{"formula": "SiBrI2 adsorbed on the Si-terminated C54 TiSi2(111) surface", "xc": "rev-vdW-DF2", "d(Si_ads–Ti_surf), shortest [Å]": 2.57, "shortest bond from adsorbate Si to surface Si [Å]": 2.80, "d(I_ads–Si_surf), shortest [Å]": 3.05, "adsorbate Br–Si bond length [Å]": 2.31, "longest Si-I bond length in the adsorbate [Å]": 2.63}